Simulation summary

## gaseous CrCp(CO)(NO), name: carbonyl(cyclopentadienyl)(nitrosyl)chromium
ωB97M-V//ωB97X-D3(BJ) results
remark: spin-contaminated
O 2p share of the orbital emptied by vertical ionization: 46 %
N 2p share of the orbital emptied by vertical ionization: 36 %
Cr 3d share of the orbital emptied by vertical ionization: 14 %
root-mean-square radius of the orbital emptied by vertical ionization: 1.4 Å